| formula | space group | functional | remark | DD-r²SCANH direct–fundamental gap difference Eg,dir − Eg [eV] |
|---|---|---|---|---|
| tetragonal GaHg2AgS4 | I-42m, No. 121 | DD-r²SCANH with spin-orbit coupling | - | 0.00 |
| orthorhombic Nb3LiCl8 | Cmce, No. 64 | DD-r²SCANH with spin-orbit coupling | - | 0.00 |
| pyrochlore holmium titanate | - | DD-r²SCANH | 4f levels left out | 0.00 |
| orthorhombic polyethylene (CH2) | - | DD-r²SCANH | - | 0.00 |
| rhombohedral AlGeTe | R-3m, No. 166 | DD-r²SCANH with spin-orbit coupling | - | 0.00 |
| Ca4MgO5 | I4 | DD-r²SCANH | - | 0.35 |
| tetragonal Ga4GeSb2Te | I-42m, No. 121 | DD-r²SCANH with spin-orbit coupling | - | 0.00 |
| orthorhombic strontium metatantalate | Pnma, No. 62 | DD-r²SCANH with spin-orbit coupling | - | 0.00 |
| orthorhombic ordered As2Se1.5S1.5 | Pmc21, No. 26 | DD-r²SCANH with spin-orbit coupling | - | 0.09 |
| tetragonal Sr2PoTe | P4/nmm, No. 129 | DD-r²SCANH with spin-orbit coupling | - | 0.00 |
| monoclinic Hf3Ca2O8 | C2/m, No. 12 | DD-r²SCANH with spin-orbit coupling | - | 0.14 |
| orthorhombic Ba3Pb2B3O9Br | C2221, No. 20 | DD-r²SCANH with spin-orbit coupling | - | 0.07 |
| beta-silicon triboride | - | DD-r²SCANH | - | 0.04 |
| monoclinic antimony phosphate | P21/m, No. 11 | DD-r²SCANH with spin-orbit coupling | - | 0.39 |
| rhombohedral ordered Cd0.8Zn0.2Se | R3m, No. 160 | DD-r²SCANH with spin-orbit coupling | - | 0.00 |
| hexagonal La4CaSi3O13 | P63, No. 173 | DD-r²SCANH with spin-orbit coupling | - | 0.00 |